{"formula": "WCo3", "sg": "#187", "case": "(10-11) face, Co-terminated, with Co and Co beneath and, on the other side, W-terminated, with Co beneath", "xc": "r2SCAN", "averaged surface energy E_surf [J/m^2]": 2.22, "half the trace of the mean surface stress tensor (tensile positive) [N/m]": 2.9}
{"formula": "omega-phase titanium", "case": "(10-10) face, Ti-terminated, with Ti beneath", "xc": "r2SCAN", "averaged surface energy E_surf [J/m^2]": 2.36, "half the trace of the mean surface stress tensor (tensile positive) [N/m]": 0.8, "experimental value": "Ti (phase not stated): mean surface energy 1.69 J/m² (at the melting point)"}
{"formula": "Sr3Nb2O7", "sg": "#139", "case": "(101) face, Sr-terminated, with O, Sr and O beneath and, on the other side, O-terminated, with Sr and O beneath", "xc": "r2SCAN", "averaged surface energy E_surf [J/m^2]": 1.13, "half the trace of the mean surface stress tensor (tensile positive) [N/m]": 1.2}
{"formula": "ordered Ga0.2Al0.8P", "sg": "#44", "case": "(152) face, GaAl4P5-terminated, with GaAl4P5 beneath", "xc": "r2SCAN", "averaged surface energy E_surf [J/m^2]": 1.02, "lowest empty surface level below the bottom of the conduction band [eV]": 0.43, "half the trace of the mean surface stress tensor (tensile positive) [N/m]": 0.6}
{"formula": "CeCr2Al20", "sg": "#227", "case": "(100) face, terminated by 4 Al, with Al beneath and, on the other side, terminated by 2 Al, with CeAl4 beneath", "xc": "r2SCAN", "averaged surface energy E_surf [J/m^2]": 1.18, "half the trace of the mean surface stress tensor (tensile positive) [N/m]": 2.3}
{"formula": "Hg3SeS2", "sg": "#36", "case": "(001) face, terminated by a half-occupied layer of Hg, with SeS2 beneath and, on the other side, terminated by a half-occupied layer of Hg, with Hg beneath", "xc": "r²SCAN+rVV10", "averaged surface energy E_surf [J/m^2]": 0.48, "half the trace of the mean surface stress tensor (tensile positive) [N/m]": 0.1}
{"formula": "VW2Al", "sg": "Ama2", "case": "(111) surface, ending in half a plane of Al over 2 W and, on the other side, ending in half a plane of Al over VW", "xc": "r2SCAN", "averaged surface energy E_surf [J/m^2]": 3.14, "half the trace of the mean surface stress tensor (tensile positive) [N/m]": 3.8}
{"formula": "CaPt4Au", "sg": "#216", "case": "(111) face, terminated by 3 Pt, with Au beneath and, on the other side, Ca-terminated, with Pt beneath", "xc": "r2SCAN", "averaged surface energy E_surf [J/m^2]": 1.17, "half the trace of the mean surface stress tensor (tensile positive) [N/m]": 1.1}
{"formula": "CaPdPtGe2", "sg": "#129", "case": "(001) face, Ge-terminated, with 2 Pd beneath and, on the other side, Ca-terminated, with Pt beneath", "xc": "r2SCAN", "averaged surface energy E_surf [J/m^2]": 1.12, "half the trace of the mean surface stress tensor (tensile positive) [N/m]": -0.4}
{"formula": "gamma-gallium selenide", "case": "(0001) face, Se-terminated, with Ga beneath", "xc": "r²SCAN+rVV10", "averaged surface energy E_surf [J/m^2]": 0.13, "cleavage energy Ecl [meV/Å^2]": 15.7, "half the trace of the mean surface stress tensor (tensile positive) [N/m]": 0.1}
{"formula": "ordered TiGe0.5Si0.5", "sg": "#38", "case": "(001) face, Si-terminated, with Ti beneath and, on the other side, Ge-terminated, with Ti beneath", "xc": "r2SCAN", "averaged surface energy E_surf [J/m^2]": 1.57, "half the trace of the mean surface stress tensor (tensile positive) [N/m]": 3.1}
{"formula": "Hg2SnSe4", "sg": "I-4", "case": "(110) surface, ending in half a plane of Se over Hg and, on the other side, ending in half a plane of Se over Se and HgSn", "xc": "r²SCAN+rVV10", "averaged surface energy E_surf [J/m^2]": 0.46, "ESS − EV (filled surface states) [eV]": 0.22, "half the trace of the mean surface stress tensor (tensile positive) [N/m]": 0.2}
{"formula": "La5Gd3O12", "sg": "#1", "case": "(010) face, LaO2-terminated, with La2O2 beneath and, on the other side, GdO2-terminated, with La2O beneath", "xc": "r2SCAN", "averaged surface energy E_surf [J/m^2]": 0.99, "ESS − EV (filled surface states) [eV]": 0.25, "lowest empty surface level below the bottom of the conduction band [eV]": 0.65, "half the trace of the mean surface stress tensor (tensile positive) [N/m]": 0.4}
{"formula": "chalcopyrite silver gallium sulfide", "case": "(101) face, S-terminated, with Ga beneath and, on the other side, Ag-terminated, with S beneath", "xc": "r2SCAN", "averaged surface energy E_surf [J/m^2]": 0.47, "half the trace of the mean surface stress tensor (tensile positive) [N/m]": -0.1}
{"formula": "CaCu5-type YbNi5", "case": "(0001) face, YbNi2-terminated, with 3 Ni beneath and, on the other side, terminated by 3 Ni, with YbNi2 beneath", "xc": "r2SCAN", "averaged surface energy E_surf [J/m^2]": 2.17, "half the trace of the mean surface stress tensor (tensile positive) [N/m]": 1.1}
{"formula": "ordered HgTe0.75S0.25", "sg": "#115", "case": "(100) face, terminated by HgTe (out of Hg2TeS), with Hg2Te2 beneath and, on the other side, terminated by HgS (out of Hg2TeS), with Hg2Te2 beneath", "xc": "r²SCAN+rVV10", "averaged surface energy E_surf [J/m^2]": 0.35, "half the trace of the mean surface stress tensor (tensile positive) [N/m]": -0.1}
{"formula": "Ba2Al6O11", "sg": "#58", "case": "(001) face, terminated by AlO2 (out of AlO4), with Ba4Al2O6 beneath and, on the other side, terminated by 2 O (out of AlO4), with 2 Al beneath", "xc": "r2SCAN", "averaged surface energy E_surf [J/m^2]": 1.61, "ESS − EV (filled surface states) [eV]": 0.86, "lowest empty surface level below the bottom of the conduction band [eV]": 1.21, "half the trace of the mean surface stress tensor (tensile positive) [N/m]": 0.7}
{"formula": "Ba4Bi2O9", "sg": "#2", "case": "(10-2) face, O-terminated, with Ba2Bi4O8 beneath and, on the other side, O-terminated, with 2 O beneath", "xc": "r2SCAN", "averaged surface energy E_surf [J/m^2]": 0.69, "ESS − EV (filled surface states) [eV]": 0.89, "lowest empty surface level below the bottom of the conduction band [eV]": 0.28, "half the trace of the mean surface stress tensor (tensile positive) [N/m]": 0.7}
{"formula": "Ba3BiO", "sg": "#221", "case": "(100) face, Ba2O-terminated, with BaBi beneath and, on the other side, BaBi-terminated, with Ba2O beneath", "xc": "r²SCAN+rVV10", "averaged surface energy E_surf [J/m^2]": 0.47, "half the trace of the mean surface stress tensor (tensile positive) [N/m]": 0.9}
{"formula": "Fe2TiO5", "sg": "C2/c", "case": "(001) surface, ending in O over Ti and, on the other side, ending in O over Fe", "xc": "r²SCAN+U", "averaged surface energy E_surf [J/m^2]": 1.37, "half the trace of the mean surface stress tensor (tensile positive) [N/m]": -0.1}
{"formula": "TbCo4B", "sg": "#191", "case": "(10-10) face, CoB-terminated, with 4 Co beneath and, on the other side, Tb2Co2-terminated, with CoB beneath", "xc": "r2SCAN", "averaged surface energy E_surf [J/m^2]": 2.14, "half the trace of the mean surface stress tensor (tensile positive) [N/m]": 1.8}
{"formula": "cobalt triphosphide skutterudite", "case": "(211) face, P-terminated, with 2 Co beneath and, on the other side, P-terminated, with P and P beneath", "xc": "r2SCAN", "averaged surface energy E_surf [J/m^2]": 1.84, "half the trace of the mean surface stress tensor (tensile positive) [N/m]": 0.4}
{"formula": "TbZn3", "sg": "#62", "case": "(100) face, Zn-terminated, with Zn beneath and, on the other side, Zn-terminated, with TbZn beneath", "xc": "r2SCAN", "averaged surface energy E_surf [J/m^2]": 1.32, "half the trace of the mean surface stress tensor (tensile positive) [N/m]": 0.7}
{"formula": "La3BeInS7", "sg": "#173", "case": "(10-11) face, LaS-terminated, with S and S beneath and, on the other side, In-terminated, with BeS beneath", "xc": "r2SCAN", "averaged surface energy E_surf [J/m^2]": 0.57, "half the trace of the mean surface stress tensor (tensile positive) [N/m]": -0.1}